Within PBEsol, Ba2Mg2Sb3 (C2/m) (remark: doubtful: the gap is so narrow that the bands may be inverted) is found to have an electron effective mass of 0.37 m₀.

Within PBEsol+D3(BJ), C4H8N2O2Se (P-1) (remark: doubtful: the cell may not be fully relaxed) is found to have an electron effective mass of 3.85 m₀.

Within r2SCAN, Ba2PbZr3O9 (C2) (+1.2% biaxial strain in the (100) plane) is found to have an electron effective mass of 0.67 m₀.

KAgO2 (Cmcm) was studied in r2SCAN, where its electron effective mass equals 1.16 m₀.

beta-SnSe was studied in rVV10 (remark: doubtful), where its electron effective mass equals 0.09 m₀.

YLuTi2O7 (C2) was studied in r2SCAN (remark: doubtful), where its electron effective mass equals 2.87 m₀.

Within LDA, GeSi11 (P31m) (remark: doubtful) is found to have an electron effective mass of 0.27 m₀.

AlB4As5 (Imm2) was studied in PBEsol (remark: doubtful), where its electron effective mass equals 0.31 m₀.